{"compound": "Ti3NbGaGe7", "space_group": "Pmm2", "method": "r²SCAN", "heat of formation [eV per atom]": -0.39}
{"compound": "rhombohedral Na3Pd4Sc3Te14(0001)", "space_group": "No. 160", "method": "r2SCAN+rVV10", "surface formation energy [J m-2]": 0.17}
{"compound": "trigonal CaAs2O6(11-22)", "space_group": "No. 162", "method": "r²SCAN", "surface formation energy [J m-2]": 0.95}
{"compound": "orthorhombic FeNiGa6", "space_group": "No. 31", "method": "r2SCAN+rVV10", "volumetric mass density [g/cm3]": 7.19, "signed distance to the hull of all other phases (positive above) [meV atom⁻¹]": 47, "cohesive energy [eV per atom]": 3.65, "DOS at EF [per eV per atom]": 0.22}
{"compound": "cuspidine-type La4Ga2O9", "method": "HSE", "net magnetization [Bohr magnetons per atom]": 0.00}
{"compound": "RuIrZn6", "space_group": "Fm-3m", "method": "r²SCAN", "G [GPa]": 49, "Young modulus [GPa]": 134}
{"compound": "hexagonal HfP2S7", "space_group": "No. 180", "method": "HSE", "net magnetization [Bohr magnetons per atom]": 0.00}
{"compound": "YAl3C3", "space_group": "Pbca", "system": "(010) surface", "method": "r²SCAN", "surface formation energy [J m-2]": 1.66}